Calculated properties

[RPBE] Cu self-diffusion along the coincidence interface of Cu(111) with N-terminated TiN(111), matched at 4:3 surface cells, rotated by 30°, TiN strained by -2.4% and -2.4% (remark: the same calculation in r2SCAN missed its lab check; an idealized interface; may depend on the cell's width): Cu self-interstitial migration energy along [-101] = 0.45 eV, Cu self-interstitial migration energy along [1-21] = 0.45 eV